DFT results

BLYP predicts that HfZrTaNbSn2 (C2) has an electronic DOS in a window of about ±0.4 eV centered on the Fermi energy of 0.609 states/eV per atom. r2SCAN gives Li6PO5I (F-43m) (remark: doubtful) a directionally averaged hole effective mass (harmonic mean) of 3.492 m_0. TM gives InGa4As3Bi2 (#160) (remark: doubtful: it includes the strain energy of another functional's geometry) an enthalpy of formation of -0.1 eV atom⁻¹. r2SCAN predicts that pyrochlore yttrium ruthenate (-1% biaxial strain in the (001) plane) has a magnetic moment per atom of 0.4 μB/atom. PET-OMat-S (machine-learned potential) gives Ag2CdSiSe2Te2 (#6) an atomic volume of 29 Å^3/atom. PBEsol+DMFT gives W2TiS2Se4 (#156) (-3.6% uniaxial strain along [11-20]) a maximum long-time d-shell magnetic moment in the paramagnetic phase of 0.070 Bohr magnetons, a largest unscreened (instantaneous) d-shell local moment of 1.468 Bohr magnetons and a quasiparticle mass enhancement factor m*/mb of 1.044. PET-OMAD-S (machine-learned potential) gives Ta2SiGe3 (C2) an atomic volume of 15 Å^3/atom. MN15 predicts that CaPbAg4Ge2S8 (#16) has a theoretical energy gap of 3.2 eV.